Simulation summary

With MACE-MPA-0 (machine-learned potential), we obtain for sulfur-site nitrogen (NS) (site 1 of 3) in Pb₅CdS₃Se₃ (Pmm2, no. 25) (1 in 6) a substitutional energy of 3.12 eV.

With optB86b-vdW, we obtain for B substituting for C in PbCO2Cl (C2/m) (1 in 8) (remark: doubtful: it includes the strain energy of another functional's geometry) a substitutional energy of -0.69 eV.

With PET-OMat-S (machine-learned potential), we obtain for bismuth-site silicon (SiBi) in LaPd₆Bi (P4/mmm, no. 123) (1 in 4) a substitutional energy of -0.36 eV.

Calculations on rubidium-site strontium (SrRb) in RbCuC₂ (P4₂/mmc, no. 131) (1 in 8) with MACE-MPA-0 (machine-learned potential) yield a substitutional energy of -0.34 eV.

Calculations on Nb substituting for Ti (site 2 of 2) in Ti4GaC2Se (P-6m2) (1 in 16) with r2SCAN meta-GGA yield a substitutional energy of 0.28 eV.

With SevenNet-0 (machine-learned potential), we obtain for copper-site rhenium (ReCu) in Ba₂CuO₃ (Immm, no. 71) (1 in 5) a substitutional energy of -0.80 eV.

With WC, we obtain for nitrogen-site carbon (CN) in La₆Sn₂NO (Fm-3m, no. 225) (1 in 4) (remark: doubtful: it includes the strain energy of another functional's geometry) a substitutional energy of 3.09 eV.

Calculations on aluminum-site tin (SnAl) in Ga₃AlPAs₃ (Pc, no. 7) (1 in 4) with HSE06 hybrid DFT yield a substitutional energy of 1.53 eV.

With DFT (PBEsol), we obtain for yttrium-site iridium (IrY) in yttrium hexaboride (YB₆) (Pm-3m, no. 221) (1 in 4) a substitutional energy of 5.24 eV.

Calculations on copper-site indium (InCu) in L12 PdCu₃ (Pm-3m, no. 221) (1 in 24) with SOGGA (remark: doubtful: it includes the strain energy of another functional's geometry) yield a substitutional energy of -0.69 eV.

With r2SCAN meta-GGA, we obtain for niobium-site bismuth (BiNb) (6-fold site) in hexagonal perovskite Ba₅Nb₄O₁₅ (1 in 4) a substitutional energy of 7.64 eV.

With HSE06 hybrid DFT, we obtain for Cl substituting for S in TlCuS (P4/nmm) (1 in 8) (remark: doubtful: it includes the strain energy of another functional's geometry) a substitutional energy of 0.26 eV.

With r2SCAN meta-GGA, we obtain for Bi substituting for Cd (site 1 of 3) in Cd3ZnTe4 (Pm) (1 in 12) (remark: doubtful) a substitutional energy of 2.34 eV.

Calculations on titanium-site tantalum (TaTi) (3-fold site) in Ti₈C₅ (R-3m, no. 166) (1 in 16) with DFT-LDA (remark: doubtful: it includes the strain energy of another functional's geometry) yield a substitutional energy of 0.23 eV.

Calculations on zirconium-site titanium (TiZr) in Zr₂Al₃ (Fdd2, no. 43) (1 in 12) with PET-MAD-S 1.6 (machine-learned potential) yield a substitutional energy of 0.59 eV.

With HSE06 hybrid DFT, we obtain for antimony-site tin (SnSb) (site 3 of 3) in Mo₂Sb₃ (C2/m, no. 12) (1 in 18) (remark: doubtful: it includes the strain energy of another functional's geometry) a substitutional energy of 0.15 eV.